Computed values

HfN [Fm3̄m, No. 225], migration of the argon interstitial, highest transition state on the 3D diffusion pathway, Ar neighbors N ×4 and Hf ×6, host N moved off-lattice, with Ar dislodging one N and taking its place in the equilibrium geometry / r2SCAN meta-GGA / minimum Ar-N distance 2.38 Å / minimum Ar-Hf distance 2.40 Å / distance from Ar to the nearest ideal N lattice site (vacant) 0.35 Å